DFT results

compound & system & theory & remark & electronic energy of the transition state relative to the separated reactants (Si-O forms, H-O forms, Si-H breaks, O-O breaks and 2 H transfers) [kJ/mol] \\
\hline
Si–H oxidation reaction between SiH3-H and H2SO5 in water & 3 further explicit waters, etchant at 1 mol/L, its parts already together, one-step oxidation & ωB97M-V/SMD//B3LYP-D4 & this method missed its lab check; probably too high, as this functional overestimates saddles with a long O-O bond & 119.1 \\